| Formula | Symmetry | Case | Method | Remark | Result |
|---|---|---|---|---|---|
| rhombohedral Si₃GeO₈ | R3̄, #148 | +3% biaxial strain in (0001), no Poisson relaxation | rev-vdW-DF2 | - | hole conductivity effective mass (directional harmonic mean) 1.207 mₑ |
| rhombohedral SnMg₂SiO₆ | R3, #146 | - | SevenNet-0 (machine-learned potential) | without LO-TO splitting | highest optical phonon frequency at Γ 675 cm^-1 |